Simulation summary

* NbAu in P4/nmm: PBEsol C44 56.31 GPa
* TiTaWRu in P4mm: MACE-MPA-0 (machine-learned potential) C44 87.82 GPa, Poisson's ratio from the Hill-averaged bulk and shear moduli 0.305, polycrystalline longitudinal sound velocity 5.275 km/s, shear sound speed (polycrystalline) 2.793 km/s, elastic Debye temperature θ_D 369.1 K
* tetragonal Sr2Ca2Sb2S in I4/mmm: PET-OMat-S (machine-learned potential) C44 17.46 GPa, Poisson's ratio from the Hill-averaged bulk and shear moduli 0.228, polycrystalline longitudinal sound velocity 4.284 km/s, shear sound speed (polycrystalline) 2.542 km/s, elastic Debye temperature θ_D 260.5 K
* tetragonal Cd2AsI in I-42d: PBEsol C44 14.12 GPa, Poisson's ratio from the Hill-averaged bulk and shear moduli 0.360, polycrystalline longitudinal sound velocity 2.962 km/s, shear sound speed (polycrystalline) 1.384 km/s, elastic Debye temperature θ_D 144.7 K